At the AM05 level, tetragonal TiMnRu₂ (P4/mmm) shows a density of states N(E) averaged over approximately EF ± 0.2 eV of 0.553 states/eV per atom, a Fermi velocity averaged over the Fermi surface of 4.152 10⁵ m/s, a spin polarisation near the Fermi level of 55.20 % and a maximum local spin moment of 2.967 μB.
At the HSE12+SOC level, tetragonal ordered Cd₀.₂₅Zn₀.₇₅Te (P4̄m2) shows a calculated bandgap of 1.90 eV.
According to DFT (PBEsol), orthorhombic VMoN₂ (Pnnm) (remark: without LO-TO splitting) has a maximum zone-center phonon frequency (no LO-TO splitting) of 707 1/cm.
According to HLE17, ZrRuFeSn (F-43m) (remark: doubtful: the gap is so narrow that the bands may be crossed or inverted) has a calculated smallest direct gap of 0.061 eV.
According to r2SCAN meta-GGA, MgRh2In (Fm-3m) has a density of states N(E) averaged over approximately EF ± 0.2 eV of 0.318 states/eV per atom.
According to HSE12+SOC, triclinic TlTeS (P1) has a calculated bandgap of 1.78 eV.
According to DFT (PBEsol), PbSnS2 (R-3m) (+1.5% biaxial strain in the (0001) plane) has a cell volume per atom of 25.0 Å^3/atom.
At the r²SCAN+rVV10 level, orthorhombic SrClI (Pnma) shows a calculated bandgap of 4.22 eV.
At the DFT (PBEsol) level, tetragonal bismuth oxytelluride (I4/mmm) shows an elastic constant C33 of 104.2 GPa, an elastic constant C44 of 33.72 GPa, a Hill-averaged Poisson ratio of 0.293, an aggregate compressional wave velocity VP of 3.707 km s⁻¹, a speed of sound (shear waves, polycrystal) of 2.006 km s⁻¹ and a Debye temperature derived from elastic moduli of 246.1 K.
At the HSE06 hybrid DFT level, orthorhombic Li₂GeTe₃ (Imm2) shows an effective mass of electrons of 0.28 m_e.
According to DFT (PBEsol), In3P2As (Pmm2) (remark: doubtful: the gap is so narrow that the bands may be inverted) has an effective mass of electrons of 0.02 m_e.
According to r²SCAN+D3(BJ), VMoS4 (Amm2) (on the lattice of WMoS4) has a mean nearest-neighbor separation of 2.356 Å and an average of the 6 shortest interatomic distances from the V site of 2.349 Å.
At the BLYP level, monoclinic Ta₂CrTiMn₂ (C2/m) (cell parameters taken from Ta₂CrMn₂Co) shows a density of states N(E) averaged over approximately EF ± 0.2 eV of 1.043 states/eV per atom.
According to DFT (PBEsol), monoclinic MgAgGaSe₃ (Cm) has a Debye temperature derived from elastic moduli of 201.5 K.
According to HSE06 hybrid DFT, wurtzite BeTe (P63mc) (-0.75% biaxial strain in the (11-20) plane) has a calculated smallest direct gap of 3.510 eV, an E_strained − E_unstrained of 1.166 meV/atom and a mean in-plane stress σ∥ (positive = tensile) of -1.086 GPa. In experiments on unstrained BeTe (F-43m), the smallest direct gap is 4.2 eV.
At the r²SCAN+rVV10 level, tetragonal Rb₂ZnGeSe₄ (I4̄2m) (-3% biaxial strain in (100), no Poisson relaxation) shows a calculated bandgap of 1.93 eV.